Relaxed structures from a DFT study of interstitial C near the interface of Al2O3 on 4H-SiC(0001)

They can include metastable forms and reference structures, such as a clean host or a free molecule. Learned potentials proposed many of the starting structures, and made any amorphous part.

A periodic cell (Al50C76H4O81Si75, charge -4), relaxed in r2SCAN:
286
Lattice="11.0974 0 0 -0.4268 11.0892 0 0.2194 0.2714 24.2736" pbc="T T T"
C 8.148 0.77 0.145
C 4.247 4.415 0.062
C 6.432 6.679 0.202
C 5.548 9.633 0.25
C 5.132 1.506 0.339
C 10.328 3.063 0.253
C 7.302 3.718 0.257
C 3.403 7.547 0.338
C 0.376 8.194 0.254
C 8.613 8.898 0.296
C 11.079 0.104 0.404
C 2.163 2.222 0.356
C 1.269 5.227 0.365
C 9.422 5.975 0.446
C 2.554 10.495 0.385
Si 4.691 6.164 0.703
Si 6.444 0.264 0.814
Si 8.595 2.505 0.799
Si 5.56 3.271 0.788
Si 2.604 3.947 0.831
Si 6.83 8.4 0.808
Si 7.681 5.449 0.874
Si 1.666 7.007 0.859
Si 0.852 9.883 0.917
Si 8.932 10.65 0.899
Si 3.43 1.101 1.02
Si 0.494 1.847 0.958
Si 10.683 4.733 1.047
Si 9.865 7.689 1.006
Si 3.877 9.227 0.95
C 5.561 3.276 2.743
C 4.695 6.222 2.695
C 6.864 8.437 2.748
C 6.431 0.307 2.757
C 8.57 2.518 2.753
C 2.583 4.017 2.783
C 7.692 5.478 2.79
C 1.722 6.973 2.785
C 3.859 9.22 2.839
C 0.868 9.928 2.813
C 8.97 10.664 2.806
C 3.448 1.065 2.883
C 0.438 1.811 2.856
C 10.687 4.748 2.893
C 9.837 7.708 2.871
Si 1.726 0.572 3.44
Si 9.828 1.305 3.425
Si 6.851 2.041 3.363
Si 3.87 2.804 3.424
Si 8.962 4.24 3.426
Si 5.976 4.998 3.371
Si 3.011 5.738 3.378
Si 8.117 7.204 3.417
Si 5.141 7.944 3.364
Si 2.157 8.694 3.426
Si 10.255 9.442 3.438
Si 7.267 10.164 3.401
Si 4.309 10.925 3.442
Si 0.893 3.522 3.456
Si 0.03 6.483 3.459
C 1.73 0.562 5.336
C 9.832 1.308 5.331
C 6.848 2.044 5.292
C 3.871 2.796 5.33
C 0.889 3.527 5.35
C 8.977 4.257 5.329
C 5.991 5.006 5.294
C 3.015 5.746 5.305
C 0.03 6.484 5.347
C 8.126 7.216 5.322
C 5.146 7.948 5.292
C 2.157 8.695 5.328
C 10.265 9.446 5.331
C 7.273 10.168 5.31
C 4.301 10.918 5.337
Si 6.43 0.318 5.931
Si 3.443 1.064 5.935
Si 0.451 1.797 5.942
Si 8.546 2.536 5.939
Si 5.58 3.285 5.927
Si 2.596 4.027 5.947
Si 10.694 4.755 5.947
Si 7.697 5.493 5.934
Si 4.719 6.233 5.93
Si 1.741 6.969 5.948
Si 9.837 7.717 5.939
Si 6.845 8.447 5.934
Si 3.873 9.186 5.932
Si 0.88 9.926 5.944
Si 8.979 10.672 5.937
C 6.428 0.318 7.819
C 3.445 1.063 7.822
C 0.459 1.796 7.829
C 8.549 2.541 7.835
C 5.59 3.291 7.825
C 2.597 4.023 7.842
C 10.696 4.757 7.836
C 7.711 5.503 7.826
C 4.724 6.236 7.834
C 1.742 6.965 7.841
C 9.842 7.722 7.82
C 6.849 8.453 7.829
C 3.873 9.189 7.831
C 0.888 9.92 7.828
C 8.987 10.674 7.823
Si 5.158 1.563 8.44
Si 10.266 3.025 8.443
Si 10.706 11.151 8.446
Si 8.125 0.807 8.454
Si 2.171 2.295 8.454
Si 7.287 3.796 8.484
Si 4.308 4.51 8.474
Si 1.31 5.242 8.477
Si 9.417 6.004 8.462
Si 6.434 6.727 8.476
Si 3.447 7.468 8.475
Si 0.454 8.194 8.461
Si 8.559 8.949 8.457
Si 5.576 9.685 8.477
Si 2.594 10.426 8.457
C 8.114 0.802 10.343
C 5.159 1.574 10.304
C 10.264 3.016 10.319
C 9.438 6.026 10.334
C 0.465 8.185 10.35
C 8.561 8.96 10.334
C 2.597 10.435 10.349
C 10.718 11.138 10.328
C 2.179 2.297 10.357
C 7.303 3.818 10.404
C 4.309 4.503 10.38
C 1.309 5.227 10.382
C 6.442 6.731 10.362
C 3.442 7.47 10.374
C 5.571 9.687 10.385
Si 3.47 1.072 10.941
Si 0.459 1.785 10.905
Si 8.556 2.527 10.9
Si 8.993 10.676 10.932
Si 6.396 0.332 10.988
Si 5.6 3.274 11.003
Si 2.599 4.014 10.98
Si 10.669 4.753 10.965
Si 4.741 6.24 10.977
Si 1.734 6.947 10.986
Si 9.848 7.748 10.985
Si 6.859 8.456 11.014
Si 3.866 9.197 10.997
Si 0.902 9.901 10.962
Si 7.764 5.574 11.064
H 0.464 1.756 12.382
O 8.503 2.43 12.548
O 10.543 4.693 12.548
H 4.713 6.222 12.468
O 6.211 0.438 12.617
O 3.574 1.125 12.593
O 5.619 3.152 12.647
O 2.674 3.992 12.649
O 1.806 6.913 12.636
O 9.761 7.936 12.634
O 6.91 8.361 12.609
O 3.759 9.304 12.64
O 0.908 9.706 12.597
O 9.111 10.76 12.56
O 7.969 5.791 12.678
Al 8.109 7.511 13.588
Al 4.298 10.965 13.594
Al 6.942 2.335 13.667
Al 2.076 8.533 13.699
Al 10.211 9.476 13.746
Al 9.621 1.093 13.753
Al 3.643 2.678 13.752
Al 9.386 4.156 13.754
Al 2.54 5.414 13.965
O 10.337 2.673 14.222
O 10.559 11.194 14.407
O 8.01 1.035 14.542
O 7.75 3.772 14.529
O 4.93 1.693 14.625
O 8.731 8.942 14.645
O 2.798 10.226 14.629
O 2.121 1.805 14.678
O 3.817 4.272 14.745
O 2.9 7.077 14.704
O 0.55 8.88 14.809
O 1.202 4.605 14.942
Al 1.162 11.081 14.922
Al 0.751 2.848 15.082
O 9.699 5.317 15.118
O 5.32 10.37 15.071
O 7.567 6.889 15.208
Al 7.746 5.188 15.669
Al 6.774 11.195 15.753
Al 0.108 5.58 15.975
Al 4.006 9.582 16.048
Al 8.137 8.389 16.291
Al 4.888 1.435 16.375
Al 4.413 4.378 16.406
O 6.177 4.426 16.483
Al 2.929 7.187 16.493
O 1.021 6.94 16.563
O 4.652 7.968 16.613
O 6.596 1.532 16.747
O 0.158 2.337 16.674
Al 0.425 8.666 16.679
O 0.754 10.774 16.669
O 2.424 8.919 16.842
O 7.414 10.047 16.896
O 9.736 8.522 17.11
O 3.731 11.072 17.05
O 4.109 2.786 17.196
O 3.213 5.496 17.185
O 8.487 4.833 17.319
Al 7.272 3.189 17.469
O 0.25 4.763 17.578
O 7.191 7.43 17.722
Al 0.474 1.006 17.823
Al 10.28 3.389 17.815
Al 2.149 10.5 17.83
O 8.823 2.422 17.979
Al 5.41 7.711 18.274
O 2.158 1.097 18.395
Al 1.85 5.116 18.365
Al 8.32 6.257 18.463
O 0.614 8.897 18.58
O 9.891 11.12 18.62
Al 7.089 10.295 18.661
Al 3.447 2.226 18.757
O 5.513 9.552 18.872
O 6.52 3.402 19.02
O 3.726 7.657 19.044
Al 9.907 8.92 18.986
O 10.927 2.483 19.242
O 2.403 3.604 19.175
O 9.643 7.083 19.317
Al 9.319 1.318 19.408
Al 2.052 8.189 19.446
O 2.692 9.961 19.406
O 7.486 0.804 19.497
O 1.544 6.364 19.528
O 8.159 9.29 19.549
O 4.744 1.229 19.584
O 5.532 6.268 19.566
Al 4.293 10.512 19.736
O 8.068 5.308 19.915
Al 6.225 2.13 20.22
Al 6.329 4.82 20.166
Al 1.284 2.897 20.431
Al 4.202 7.015 20.677
Al 9.346 6.245 20.926
O 10.111 9.436 20.911
O 1.336 1.225 21.006
O 5.175 3.519 20.959
O 0.573 4.359 21.121
O 9.602 0.914 21.181
O 2.463 7.947 21.207
Al 8.374 9.169 21.347
Al 1.506 6.082 21.359
O 4.295 10.166 21.446
O 3.365 5.645 21.471
Al 10.788 11.095 21.462
O 10.938 6.933 21.709
O 8.184 7.417 21.683
O 5.503 7.83 21.75
O 7.351 2.315 21.768
O 2.746 2.96 21.856
O 6.583 5.184 21.981
O 7.078 10.279 21.978
O 9.269 4.725 22.126
O 1 9.852 22.084
Al 4.015 4.151 22.167
Al 2.717 9.521 22.161
Al 8.246 0.835 22.356
Al 6.745 6.832 22.497
Al 10.941 8.557 22.513
Al 7.701 3.949 22.567
Al 5.485 9.481 22.56
Al 2.156 1.545 22.747
Al 10.884 4.279 22.715
O 9.267 9.182 23.149
O 1.197 5.349 23.207
O 2.821 11.135 23.215
C 0.418 0.576 23.307
O 3.681 8.536 23.323
H 5.245 1.738 23.52
H 9.697 6.307 23.633

A periodic cell (Al50C76H4O81Si75, charge -4, net moment 2 μB), relaxed in r2SCAN:
286
Lattice="11.0974 0 0 -0.4268 11.0892 0 0.2194 0.2714 24.2736" pbc="T T T"
C 4.237 4.416 0.061
C 8.132 0.785 0.151
C 6.429 6.694 0.2
C 0.377 8.187 0.239
C 5.541 9.643 0.249
C 5.111 1.511 0.336
C 2.119 2.211 0.346
C 10.298 3.093 0.266
C 7.286 3.729 0.257
C 3.399 7.546 0.338
C 8.629 8.936 0.29
C 11.081 0.095 0.432
C 1.259 5.228 0.365
C 9.411 5.99 0.447
C 2.53 10.489 0.39
Si 4.687 6.17 0.702
Si 6.431 0.273 0.814
Si 8.578 2.52 0.806
Si 5.548 3.275 0.789
Si 2.588 3.946 0.823
Si 6.832 8.419 0.804
Si 7.673 5.459 0.873
Si 1.661 7.007 0.855
Si 3.866 9.23 0.942
Si 0.823 9.875 0.925
Si 8.925 10.693 0.92
Si 3.406 1.096 1.014
Si 0.437 1.862 0.956
Si 9.863 7.703 0.998
Si 10.668 4.748 1.054
C 5.552 3.28 2.743
C 4.69 6.225 2.692
C 6.86 8.444 2.744
C 6.422 0.313 2.757
C 8.56 2.525 2.758
C 2.574 4.014 2.776
C 7.685 5.485 2.789
C 1.716 6.976 2.783
C 3.852 9.224 2.835
C 0.865 9.923 2.826
C 8.962 10.672 2.817
C 3.435 1.07 2.877
C 0.427 1.815 2.857
C 10.68 4.757 2.899
C 9.832 7.716 2.867
Si 1.715 0.571 3.44
Si 9.819 1.314 3.432
Si 6.842 2.046 3.366
Si 3.861 2.806 3.422
Si 8.955 4.248 3.428
Si 5.969 5.002 3.37
Si 3.003 5.739 3.373
Si 8.112 7.21 3.415
Si 5.135 7.949 3.359
Si 2.152 8.697 3.429
Si 10.251 9.447 3.443
Si 7.258 10.17 3.403
Si 4.299 10.929 3.438
Si 0.884 3.525 3.455
Si 0.024 6.49 3.46
C 1.723 0.565 5.336
C 9.825 1.314 5.336
C 6.842 2.049 5.294
C 3.864 2.799 5.329
C 0.882 3.53 5.349
C 8.971 4.262 5.331
C 5.985 5.01 5.293
C 3.009 5.747 5.301
C 0.024 6.489 5.348
C 8.121 7.221 5.321
C 5.141 7.952 5.288
C 2.154 8.695 5.331
C 10.258 9.45 5.335
C 7.266 10.173 5.311
C 4.293 10.922 5.334
Si 6.423 0.323 5.931
Si 3.436 1.067 5.934
Si 0.445 1.8 5.944
Si 8.539 2.541 5.942
Si 5.574 3.289 5.927
Si 2.589 4.029 5.946
Si 10.688 4.759 5.948
Si 7.69 5.498 5.934
Si 4.713 6.236 5.927
Si 1.736 6.972 5.949
Si 9.831 7.721 5.941
Si 6.84 8.45 5.933
Si 3.868 9.189 5.931
Si 0.875 9.928 5.945
Si 8.973 10.676 5.939
C 6.424 0.322 7.819
C 3.44 1.066 7.822
C 0.454 1.799 7.831
C 8.543 2.545 7.837
C 5.584 3.295 7.824
C 2.591 4.025 7.841
C 10.691 4.76 7.837
C 7.705 5.507 7.827
C 4.719 6.24 7.831
C 1.737 6.967 7.842
C 9.837 7.724 7.822
C 6.845 8.457 7.828
C 3.869 9.192 7.831
C 0.884 9.922 7.829
C 8.982 10.678 7.825
Si 5.153 1.567 8.439
Si 10.261 3.028 8.445
Si 10.702 11.153 8.447
Si 8.12 0.811 8.454
Si 2.167 2.298 8.456
Si 7.281 3.8 8.486
Si 4.302 4.514 8.472
Si 1.304 5.245 8.478
Si 9.412 6.007 8.463
Si 6.428 6.732 8.474
Si 3.443 7.471 8.474
Si 0.45 8.196 8.462
Si 8.554 8.952 8.458
Si 5.572 9.689 8.475
Si 2.589 10.429 8.457
C 8.113 0.806 10.344
C 5.157 1.577 10.303
C 10.26 3.018 10.321
C 9.433 6.027 10.336
C 8.558 8.963 10.334
C 10.716 11.14 10.329
C 2.176 2.298 10.36
C 7.296 3.821 10.408
C 4.304 4.507 10.376
C 1.303 5.229 10.384
C 6.437 6.736 10.36
C 3.438 7.473 10.373
C 0.462 8.187 10.35
C 5.569 9.691 10.381
C 2.594 10.437 10.35
Si 3.469 1.073 10.943
Si 0.455 1.787 10.907
Si 8.552 2.53 10.905
Si 8.991 10.678 10.934
Si 6.396 0.335 10.985
Si 5.593 3.278 11
Si 2.595 4.017 10.98
Si 10.662 4.754 10.969
Si 4.738 6.244 10.976
Si 1.731 6.949 10.986
Si 9.843 7.75 10.985
Si 6.855 8.46 11.013
Si 3.865 9.2 10.993
Si 0.9 9.901 10.965
Si 7.758 5.579 11.065
H 0.462 1.757 12.384
H 4.71 6.223 12.466
O 6.216 0.443 12.614
O 3.584 1.122 12.596
O 8.499 2.432 12.553
O 5.595 3.154 12.648
O 2.679 3.995 12.648
O 10.533 4.689 12.552
O 1.806 6.913 12.637
O 9.758 7.935 12.633
O 6.906 8.37 12.609
O 3.771 9.306 12.636
O 0.91 9.7 12.599
O 9.114 10.761 12.562
O 7.954 5.804 12.676
Al 8.103 7.515 13.585
Al 4.304 10.949 13.581
Al 6.926 2.324 13.676
Al 3.687 2.692 13.734
Al 2.067 8.521 13.706
Al 9.627 1.084 13.757
Al 9.389 4.137 13.763
Al 10.217 9.468 13.75
Al 2.545 5.41 13.968
O 10.347 2.662 14.229
O 10.573 11.186 14.407
O 8.017 1.03 14.543
O 7.747 3.767 14.528
O 4.971 1.711 14.623
O 8.73 8.945 14.645
O 2.8 10.22 14.623
O 2.141 1.805 14.679
O 3.829 4.275 14.74
O 2.9 7.071 14.708
O 0.546 8.85 14.809
O 1.209 4.599 14.946
Al 1.179 11.095 14.919
Al 0.767 2.842 15.082
O 9.703 5.303 15.126
O 5.325 10.371 15.064
O 7.573 6.886 15.207
Al 7.745 5.185 15.668
Al 6.782 11.189 15.752
Al 0.112 5.57 15.983
Al 4.012 9.577 16.039
Al 8.143 8.384 16.291
Al 4.907 1.432 16.372
Al 4.42 4.369 16.403
O 6.179 4.419 16.481
Al 2.942 7.18 16.5
O 1.031 6.926 16.577
O 4.665 7.967 16.602
O 0.178 2.321 16.678
Al 0.433 8.652 16.677
O 0.77 10.766 16.663
O 6.614 1.526 16.755
O 2.433 8.912 16.831
O 7.415 10.04 16.895
O 3.74 11.069 17.041
O 9.744 8.516 17.108
O 4.114 2.776 17.189
O 3.221 5.483 17.182
O 8.475 4.834 17.32
Al 7.292 3.194 17.475
O 0.258 4.747 17.586
O 7.194 7.428 17.72
Al 0.491 0.982 17.819
Al 10.314 3.361 17.831
Al 2.165 10.484 17.827
O 8.843 2.424 18.002
Al 5.415 7.705 18.267
O 2.169 1.077 18.406
Al 1.862 5.109 18.366
Al 8.322 6.255 18.462
O 0.626 8.89 18.578
O 9.904 11.103 18.614
Al 3.459 2.214 18.749
Al 7.088 10.29 18.658
O 5.514 9.544 18.879
O 6.528 3.402 19.019
O 3.722 7.627 19.01
Al 9.913 8.919 18.985
O 2.417 3.591 19.175
O 10.956 2.452 19.256
O 9.646 7.082 19.316
Al 9.338 1.294 19.42
Al 2.06 8.175 19.446
O 2.714 9.942 19.4
O 7.501 0.797 19.501
O 1.545 6.347 19.535
O 8.158 9.285 19.543
O 4.759 1.228 19.581
O 5.541 6.267 19.567
Al 4.303 10.513 19.744
O 8.072 5.313 19.92
Al 6.246 2.127 20.219
Al 6.338 4.819 20.168
Al 1.306 2.886 20.435
Al 4.202 7.008 20.667
Al 9.351 6.25 20.927
O 10.104 9.429 20.904
O 1.383 1.213 21.032
O 5.204 3.508 20.974
O 0.583 4.332 21.133
O 9.635 0.865 21.189
O 2.524 7.92 21.194
Al 8.374 9.184 21.339
Al 1.517 6.055 21.363
O 3.379 5.625 21.463
O 4.296 10.186 21.459
Al 10.853 11.065 21.463
O 10.951 6.922 21.701
O 8.202 7.432 21.702
O 5.508 7.839 21.743
O 7.388 2.318 21.759
O 2.778 2.957 21.862
O 6.587 5.195 21.984
O 1.019 9.784 21.976
O 7.08 10.287 21.98
O 9.273 4.73 22.125
Al 2.723 9.501 22.146
Al 4.043 4.15 22.173
Al 8.27 0.837 22.364
Al 6.75 6.844 22.495
Al 10.95 8.545 22.493
Al 7.705 3.955 22.567
Al 5.491 9.488 22.559
Al 2.17 1.546 22.73
Al 10.879 4.265 22.723
O 9.288 9.244 23.146
O 1.194 5.342 23.207
O 2.75 11.117 23.214
C 0.312 0.673 23.336
O 3.684 8.543 23.327
H 5.236 1.744 23.514
H 9.692 6.311 23.634

A periodic cell (Al50C76H4O81Si75, charge -4), relaxed in r2SCAN:
286
Lattice="11.0974 0 0 -0.4268 11.0892 0 0.2194 0.2714 24.2736" pbc="T T T"
C 4.255 4.358 0.046
C 8.165 0.711 0.125
C 6.475 6.612 0.221
C 0.415 8.145 0.204
C 8.644 8.843 0.246
C 5.138 1.412 0.285
C 2.161 2.146 0.279
C 10.323 3.011 0.254
C 7.291 3.65 0.268
C 3.445 7.451 0.281
C 5.568 9.543 0.26
C 2.582 10.254 0.334
C 0.053 0.043 0.4
C 1.277 5.157 0.365
C 9.442 5.908 0.442
Si 4.718 6.096 0.704
Si 6.454 0.183 0.804
Si 8.594 2.442 0.797
Si 5.548 3.183 0.775
Si 2.615 3.866 0.811
Si 1.702 6.94 0.832
Si 6.867 8.335 0.82
Si 3.406 0.914 0.852
Si 0.495 1.799 0.945
Si 7.704 5.377 0.889
Si 0.921 9.778 0.936
Si 8.979 10.59 0.855
Si 9.898 7.635 0.959
Si 3.891 9.122 0.983
Si 10.697 4.673 1.062
C 6.444 0.231 2.742
C 8.579 2.447 2.746
C 5.564 3.193 2.725
C 4.718 6.143 2.692
C 3.451 0.963 2.786
C 0.457 1.743 2.837
C 2.594 3.936 2.76
C 7.708 5.402 2.795
C 1.739 6.902 2.768
C 9.857 7.643 2.841
C 6.889 8.364 2.751
C 0.876 9.848 2.826
C 8.993 10.597 2.77
C 10.697 4.678 2.898
C 3.89 9.113 2.856
Si 1.747 0.493 3.416
Si 9.844 1.235 3.409
Si 6.858 1.964 3.353
Si 3.871 2.699 3.379
Si 0.907 3.45 3.447
Si 8.974 4.166 3.429
Si 5.986 4.915 3.366
Si 3.027 5.661 3.362
Si 0.045 6.419 3.447
Si 8.142 7.132 3.411
Si 5.169 7.859 3.378
Si 2.174 8.618 3.43
Si 10.269 9.371 3.431
Si 7.287 10.095 3.387
Si 4.311 10.845 3.413
C 1.742 0.493 5.32
C 9.842 1.237 5.317
C 6.856 1.97 5.283
C 3.876 2.712 5.3
C 0.898 3.457 5.338
C 8.986 4.183 5.328
C 5.999 4.929 5.289
C 3.026 5.673 5.292
C 0.04 6.418 5.338
C 8.141 7.146 5.317
C 5.163 7.873 5.302
C 2.168 8.623 5.329
C 10.271 9.378 5.327
C 7.286 10.1 5.301
C 4.307 10.846 5.319
Si 6.435 0.246 5.926
Si 3.451 0.989 5.929
Si 0.462 1.726 5.93
Si 8.553 2.461 5.934
Si 5.582 3.207 5.916
Si 2.608 3.951 5.929
Si 10.703 4.686 5.938
Si 7.705 5.423 5.929
Si 4.729 6.159 5.931
Si 1.752 6.899 5.944
Si 9.847 7.65 5.938
Si 6.859 8.377 5.938
Si 3.884 9.117 5.933
Si 0.889 9.859 5.94
Si 8.987 10.604 5.936
C 6.428 0.247 7.821
C 3.449 0.996 7.822
C 0.462 1.73 7.818
C 8.551 2.469 7.831
C 5.591 3.219 7.817
C 2.606 3.955 7.824
C 10.702 4.692 7.825
C 7.716 5.437 7.82
C 4.731 6.169 7.837
C 1.75 6.9 7.835
C 9.849 7.659 7.82
C 6.856 8.389 7.838
C 3.876 9.126 7.838
C 0.892 9.856 7.829
C 8.988 10.612 7.825
Si 5.16 1.494 8.449
Si 2.172 2.232 8.446
Si 10.269 2.96 8.434
Si 10.707 11.088 8.444
Si 8.119 0.739 8.466
Si 7.289 3.73 8.472
Si 4.312 4.442 8.47
Si 1.318 5.177 8.461
Si 9.423 5.94 8.455
Si 6.442 6.66 8.48
Si 3.453 7.405 8.481
Si 0.462 8.127 8.463
Si 8.565 8.888 8.465
Si 5.576 9.618 8.494
Si 2.595 10.363 8.472
C 5.156 1.511 10.319
C 2.169 2.247 10.343
C 10.261 2.959 10.31
C 9.443 5.967 10.327
C 8.564 8.906 10.345
C 10.71 11.084 10.326
C 8.095 0.741 10.366
C 7.304 3.758 10.387
C 4.313 4.439 10.377
C 1.315 5.168 10.356
C 6.453 6.663 10.376
C 3.446 7.411 10.383
C 0.471 8.12 10.353
C 5.562 9.616 10.409
C 2.588 10.382 10.378
Si 0.456 1.732 10.898
Si 8.552 2.472 10.889
Si 10.685 4.699 10.948
Si 8.988 10.629 10.948
Si 6.365 0.257 11.042
Si 3.455 1.037 10.962
Si 5.607 3.214 11
Si 2.596 3.961 10.974
Si 4.744 6.177 10.98
Si 1.741 6.877 10.994
Si 9.852 7.689 10.989
Si 6.863 8.391 11.023
Si 3.852 9.138 11.04
Si 0.883 9.841 10.967
Si 7.781 5.5 11.061
H 0.449 1.717 12.38
O 8.501 2.422 12.542
O 10.591 4.665 12.534
H 4.717 6.155 12.471
O 3.52 1.175 12.598
O 5.666 3.129 12.646
O 2.658 3.978 12.642
O 1.822 6.81 12.635
O 9.762 7.88 12.638
O 6.93 8.277 12.617
O 0.822 9.64 12.601
O 9.117 10.751 12.577
O 6.126 0.327 12.665
O 8.04 5.671 12.691
O 3.711 9.242 12.683
Al 8.156 7.504 13.607
Al 9.615 1.125 13.748
Al 6.986 2.392 13.67
Al 9.344 4.261 13.705
Al 4.219 10.953 13.731
Al 3.575 2.714 13.759
Al 2.114 8.664 13.773
Al 10.264 9.469 13.751
Al 2.515 5.511 13.91
O 10.284 2.738 14.237
O 10.557 11.226 14.422
O 7.983 1.062 14.531
O 2.627 10.373 14.509
O 4.817 1.689 14.639
O 7.743 3.803 14.562
O 8.783 8.928 14.649
O 2.054 1.949 14.721
O 3.792 4.357 14.736
O 2.876 7.164 14.702
Al 1.585 0.167 14.911
O 1.175 4.734 14.93
O 0.53 8.818 14.867
Al 0.685 3.001 15.089
O 9.678 5.418 15.091
O 7.543 6.922 15.22
O 5.286 10.342 15.271
Al 7.715 5.225 15.673
Al 6.759 11.255 15.777
Al 0.095 5.732 15.939
Al 8.173 8.43 16.291
Al 4.793 1.545 16.384
Al 4.366 4.52 16.404
O 6.155 4.502 16.504
Al 2.959 7.283 16.464
O 6.504 1.592 16.707
O 0.097 2.485 16.706
O 1.088 7.008 16.687
O 4.692 7.738 16.734
Al 0.459 8.733 16.72
Al 4.446 9.581 16.742
O 0.75 10.827 16.672
O 7.581 10.162 16.874
O 2.614 9.023 16.96
O 9.764 8.509 17.136
O 3.7 11.233 17.112
O 4.07 2.937 17.217
O 3.171 5.607 17.228
O 8.523 4.793 17.309
Al 7.17 3.162 17.413
O 0.119 4.928 17.541
Al 0.472 1.082 17.687
O 8.731 2.346 17.745
Al 10.044 3.584 17.71
O 7.268 7.403 17.749
Al 2.199 10.64 17.827
Al 1.691 5.444 18.322
Al 5.479 7.665 18.334
O 5.493 9.518 18.3
O 2.079 1.283 18.366
Al 8.35 6.203 18.463
O 0.602 8.947 18.593
Al 7.021 10.314 18.623
Al 3.284 2.502 18.747
O 10.495 0.362 18.901
O 6.525 3.414 19.02
Al 9.922 8.711 18.989
O 2.148 3.831 19.091
O 10.451 2.946 19.329
O 9.702 6.961 19.31
O 7.374 0.848 19.446
Al 9.139 1.564 19.362
O 5.502 6.266 19.543
O 3.733 7.958 19.509
O 8.169 9.339 19.518
O 2.532 10.218 19.484
O 4.502 1.498 19.709
O 1.556 6.592 19.677
Al 2.002 8.467 19.73
O 8.058 5.281 19.91
Al 6.111 2.187 20.217
Al 0.915 3.183 20.238
Al 6.331 4.835 20.167
Al 3.444 11.186 20.56
Al 10.572 11.25 20.736
Al 4.399 7.038 20.795
O 10.193 9.403 20.768
O 0.942 1.592 20.928
O 5.08 3.682 20.922
Al 9.389 6.156 20.948
O 9.444 0.965 21.143
O 0.366 4.575 21.11
Al 8.434 9.143 21.347
Al 1.387 6.068 21.434
O 3.297 5.902 21.596
O 8.236 7.378 21.608
O 1.688 8.771 21.566
O 4.379 10.132 21.582
O 7.204 2.297 21.773
O 2.573 3.271 21.777
O 10.877 6.947 21.773
O 5.69 7.821 21.764
O 2.974 0.444 22.008
O 6.581 5.193 21.983
O 7.126 10.248 21.968
Al 3.936 4.298 22.172
O 9.185 4.67 22.163
Al 8.156 0.825 22.348
Al -0.011 8.649 22.4
Al 1.998 1.807 22.526
Al 6.879 6.803 22.542
O 0.04 10.653 22.451
Al 7.624 3.909 22.593
Al 5.599 9.431 22.567
Al 2.828 9.809 22.668
Al 10.8 4.279 22.761
O 9.263 9.101 23.092
O 1.15 5.306 23.22
O 3.692 8.261 23.193
C 0.623 0.513 23.319
H 5.306 1.666 23.46
H 9.722 6.268 23.631
